Calculated properties

PET-MAD-S 1.6+D3(BJ) (machine-learned potential) run on Li2HPS4 [P1], -3% uniaxial strain along [100] finished: strain energy = 1.132 meV atom⁻¹, uniaxial stress σ (positive in tension) = -0.633 GPa
PBEsol run on Hg5STe4 [Imm2] finished: ρ = 7.873 g/cc, mean nearest-neighbour distance = 2.707 Å, a-axis length = 4.531 Å, length of lattice vector b = 22.64 Å, c = 6.354 Å, average Hg-site bond length (4 nearest neighbors) = 2.771 Å
TM run on tetragonal ordered FeS0.25Te0.75 [#99] finished: mean density of states in a window of roughly ±0.2 eV centred on E_F = 0.673 states/eV per atom, spin polarization P close to the Fermi level = 42.22 %, largest single-site spin moment (m_max) = 2.111 μB
LDA run on monoclinic BaSCl [#12] finished: G_H = 12.28 GPa, aggregate Young's modulus Y (VRH) = 33.10 GPa, Poisson's ratio (Voigt–Reuss–Hill average) = 0.348, v_L (polycrystal) = 3.528 km s⁻¹, S-wave velocity of the polycrystalline material = 1.704 km s⁻¹
r2SCAN run on Fe5CoNi2 [I4/mmm], +2% biaxial strain in the (001) plane finished: mean density of states in a window of roughly ±0.2 eV centred on E_F = 0.614 states/eV per atom, spin polarization P close to the Fermi level = -56.50 %, largest single-site spin moment (m_max) = 2.857 μB
MGGAC run on monoclinic ordered AgAlS1.5Te0.5 [#5] finished: calculated E_g (direct) = 2.574 eV
GFN1-xTB (tight binding) run on cubic IrPd7 [#225] finished: G_H = 22.96 GPa, aggregate Young's modulus Y (VRH) = 65.71 GPa, C11 = 174.9 GPa, C12 = 149.7 GPa, C44 = 34.27 GPa, Poisson's ratio (Voigt–Reuss–Hill average) = 0.431
r2SCAN run on triclinic SrAg2GeS2Se2 [#1] finished: mean atomic volume = 24.2 Å3/atom
rev-vdW-DF2 run on monoclinic InGa2Se3 [#12], on the lattice of InGa2Te3 finished: calculated E_g (direct) = 0.374 eV
r2SCAN run on trigonal BaLuP2O8 [#164], at 2 GPa finished: volume change = -2.791 %
r2SCAN run on Au2AgCo2Zn2 [C2/m] finished: ρ = 12.22 g/cc, mean nearest-neighbour distance = 2.562 Å, a-axis length = 9.395 Å, length of lattice vector b = 2.979 Å, c = 7.304 Å, angle between the a and c axes of the conventional cell = 93.65 deg
HLE16 run on cubic ordered K0.5Rb0.5UO3 [#225], +3% uniaxial strain along [111] finished: strong-absorption onset (α = 10 μm⁻¹) = 1.609 eV, spectral reflectance at 589 nm = 21.93 %, 589 nm refractive index = 2.565, k (589 nm) = 0.658, 193 nm refractive index = 0.751, k (193 nm) = 0.876
MACE-MPA-0 (machine-learned potential) run on cubic Ba2CdOsO6 [#225] finished: v_L (polycrystal) = 4.875 km s⁻¹, S-wave velocity of the polycrystalline material = 2.498 km s⁻¹, Debye temperature from elastic wave velocities = 336.3 K
MACE-MPA-0+D3(BJ) (machine-learned potential) run on trigonal TeSbCl [#156] finished: C44 = 7.37 GPa, Poisson's ratio (Voigt–Reuss–Hill average) = 0.307
SevenNet-0+D3(BJ) (machine-learned potential) run on triclinic GaAlSTeSe [#1] finished: mean atomic volume = 25.1 Å3/atom
rev-vdW-DF2 run on rhombohedral La2Te2S [#166], +1.5% biaxial strain in the (0001) plane finished: electron band mass = 0.59 m₀